DFT-HSE06 run on CaBe(OH)4 (No. 23) finished: total magnetic moment per atom = 0.0 μ_B/atom
DFT-HSE06 run on alpha-beryllium sulfate finished: formation enthalpy = -1.9 eV per atom; vs lab value: formation enthalpy -1200.8 kJ/mol (tetragonal, 298 K)
r2SCAN+rVV10 run on YAc3Te6 (P21/m) finished: volume = 36 Å3/atom
DFT-r2SCAN run on Li2ZnAl2S5 (Pna21) finished: formation enthalpy = -1.4 eV per atom
DFT-r2SCAN run on URuPtGaSi (No. 129) finished: formation enthalpy = -0.9 eV per atom
DD-r2SCANH with spin-orbit coupling run on reidite-type hafnium silicate finished: lowest direct band-to-band transition energy minus band gap in DD-r2SCANH = 0.15 eV
DFT-HSE06 run on RbSc2F7 (No. 139) finished: HSE06 bulk modulus = 49 GPa, elastic shear modulus μ at the HSE06 level = 29 GPa, HSE06 Young's modulus = 73 GPa
r2SCAN+rVV10 run on CsMn2AsS (No. 107) finished: maximum on-site magnetic moment = 3.92 μ_B, μ_0M_s = 0.00 T, energy gain of the FM state over the most stable alternative spin configuration = -471 meV per magnetic atom